DFT results

r²SCAN0 run on Rb16CuHg7F32 (space group #47) finished: density = 5.15 g/cc, energy relative to competing phases = 9 meV per atom
r2SCAN meta-GGA run on Fe2CoPt5 (space group #123) finished: density = 16.79 g/cc, energy relative to competing phases = 5 meV per atom, cohesion energy = 5.60 eV per atom, electronic density of states at the Fermi level N(E_F) = 0.46 per eV per atom
r2SCAN meta-GGA run on rock-salt ZrSe (space group #225) finished: density = 6.89 g/cc, cohesion energy = 5.27 eV per atom, electronic density of states at the Fermi level N(E_F) = 0.77 per eV per atom
r²SCAN+rVV10 run on Pr4UN5 (space group #87) finished: density = 8.67 g/cc, energy relative to competing phases = 11 meV per atom, electronic density of states at the Fermi level N(E_F) = 0.33 per eV per atom
r²SCAN+rVV10 run on CoCd15Sn16As24P8 (space group #1) finished: density = 5.48 g/cc, energy relative to competing phases = 31 meV per atom, cohesion energy = 3.01 eV per atom, electronic density of states at the Fermi level N(E_F) = 0.00 per eV per atom
r2SCAN meta-GGA run on Na16Pt7TiH16F64 (space group C2/m) finished: density = 4.23 g/cc, energy relative to competing phases = 0 meV per atom, cohesion energy = 3.71 eV per atom
r2SCAN meta-GGA run on La2Zn17 (space group #166) finished: density = 7.46 g/cc, energy relative to competing phases = -2 meV per atom, cohesion energy = 2.03 eV per atom, electronic density of states at the Fermi level N(E_F) = 0.21 per eV per atom
r2SCAN meta-GGA run on TlAgPbAs2S5 (space group P-1) finished: density = 5.55 g/cc, energy relative to competing phases = -7 meV per atom, cohesion energy = 3.16 eV per atom [measured: density = 5.81 g/cm³ (hatchite)]
r²SCAN+D4 run on 2H-tungsten diselenide (space group #194) finished: density = 9.09 g/cc, energy relative to competing phases = -617 meV per atom [measured: density = 9.2 g/cm³]
r2SCAN meta-GGA run on K2CrO3 (space group #36) finished: density = 2.72 g/cc, energy relative to competing phases = 54 meV per atom, cohesion energy = 4.31 eV per atom
r2SCAN meta-GGA run on Al2CS (space group #33) finished: density = 2.67 g/cc, energy relative to competing phases = -34 meV per atom, cohesion energy = 5.17 eV per atom
r2SCAN meta-GGA run on Ti2AlGe3 (space group #38) finished: density = 5.92 g/cc, cohesion energy = 4.51 eV per atom, electronic density of states at the Fermi level N(E_F) = 0.354 per eV per atom
r²SCAN+rVV10 run on InSb3Se6 (space group #160) finished: density = 5.92 g/cc, energy relative to competing phases = 17 meV per atom, cohesion energy = 3.10 eV per atom
r²SCAN+rVV10 run on HoGa3 (space group #194) finished: density = 8.44 g/cc, energy relative to competing phases = 10 meV per atom, electronic density of states at the Fermi level N(E_F) = 0.27 per eV per atom [measured: HoGa3 (δ, β-PuAl3 type, P63/mmc): density = 8.26 g/cm³ (X-ray diffraction)]
r²SCAN+rVV10 run on SrPd2Zn2 (space group I4/mmm) finished: density = 7.31 g/cc, energy relative to competing phases = 58 meV per atom, cohesion energy = 3.38 eV per atom, electronic density of states at the Fermi level N(E_F) = 0.30 per eV per atom
r2SCAN meta-GGA run on Mg2Pd5Bi (space group #55) finished: density = 9.93 g/cc, energy relative to competing phases = -12 meV per atom, cohesion energy = 3.80 eV per atom, electronic density of states at the Fermi level N(E_F) = 0.39 per eV per atom